r2SCAN meta-GGA gives the Ca2Lu2N5Ta (10-3) surface (C2) an ionization energy of 3.57 eV.

r2SCAN+U predicts that CuNi4O5 (C2/m) has a mean atomic volume of 9.2 Å3/atom.